DFT results

According to r2SCAN+rVV10, CaAl2Se4 (Cccm, orthorhombic) has a bulk modulus B0 of 40 GPa.
At the PBEsol, with HSE06's band energies level, spinel CuAl5S8 shows an absolute value of the Seebeck coefficient S at p = 10¹⁸ cm⁻³ (p-type, same model) of 670 μV K⁻¹ and a valence-band DOS mass m*_DOS based on HSE06 band energies of 6.88 m_e.